{"compound": "alpha-Al2O3", "space_group": "R-3c", "system": "Ga on Al's site next to Ga on Al's site, charge +1, spin 1/2, about C1 symmetry, nucleus: O with 2 Al at 1.86 to 1.91 Å and 1 Ga at 2.15 Å, with the most spin", "method": "hybrid DFT (HSE06)", "¹⁷O A_iso [MHz]": -48.5, "axial component of the ¹⁷O hyperfine tensor, (A∥ − A_iso)/2 [MHz]": -102, "CQ(¹⁷O) [MHz]": -11.3, "nuclear quadrupole coupling asymmetry η": 0.24, "net spin within the atom's Voronoi cell [electrons]": 0.650, "s-orbital spin population in the atom's PAW sphere [electrons]": 0.011}
{"compound": "baddeleyite-type hafnium(IV) oxide", "system": "W atom occupying a Hf lattice site next to a Zr atom occupying a Hf lattice site, charge +1, spin 1/2, about C1 symmetry, nucleus: O with 1 W at 2.09 Å and 3 Hf at 2.19 to 2.31 Å, 2.09 Å from the atom with the most spin", "method": "PBEsol on HSE06 geometries", "¹⁷O A_iso [MHz]": 1.27, "axial component of the ¹⁷O hyperfine tensor, (A∥ − A_iso)/2 [MHz]": -5.71, "CQ(¹⁷O) [MHz]": -2.48, "net spin within the atom's Voronoi cell [electrons]": 0.046}
{"compound": "baddeleyite (zirconium(IV) oxide)", "system": "Ga atom occupying a Zr lattice site next to a Nb atom occupying a Zr lattice site, charge -1, spin 1/2, about C1 symmetry, nucleus: O with 1 Nb at 2.13 Å and 3 Zr at 2.16 to 2.28 Å, 2.13 Å from the atom with the most spin", "method": "hybrid DFT (HSE06)", "¹⁷O A_iso [MHz]": 0.93, "axial component of the ¹⁷O hyperfine tensor, (A∥ − A_iso)/2 [MHz]": -2.70, "CQ(¹⁷O) [MHz]": 1.13, "nuclear quadrupole coupling asymmetry η": 0.82, "net spin within the atom's Voronoi cell [electrons]": 0.024, "PAW-sphere p spin population of the atom [electrons]": 0.002}